crystal; symmetry; case; theory; remark; E_surf [J/m²]
Sc4Ru2PdGa(11-20); R-3m, No. 166; 11.4 Å thick film; HSEsol; doubtful: it includes the strain energy of another functional's geometry; 1.80